| compound | symmetry | system | method | remark | highest Γ-point phonon frequency [cm-1] |
|---|---|---|---|---|---|
| ZnBi2O4 | C2/m, no. 12 | - | MACE-MPA-0 (machine-learned potential) | without LO-TO splitting | 649 |
| BiAt3 | R-3, no. 148 | - | rev-vdW-DF2 | without LO-TO splitting | 116 |
| C8H12 | C2/c, no. 15 | 2 GPa | rVV10 | without LO-TO splitting | 3154 |
| Sn3Ge6C | R3m, no. 160 | - | PET-OMAD-S (machine-learned potential) | without LO-TO splitting | 524 |
| LiZnGe | P63/mmc, no. 194 | - | PBEsol | without LO-TO splitting | 339 |
| SrLaAlO4 | I4mm | - | PBEsol | without LO-TO splitting | 668 |
| Hf2Ir2Co2ZnIn | P-4m2, no. 115 | - | PET-OMat-S (machine-learned potential) | without LO-TO splitting | 203 |
| ZnIn2GeAs4 | I-42m, no. 121 | - | SG4 | without LO-TO splitting | 252 |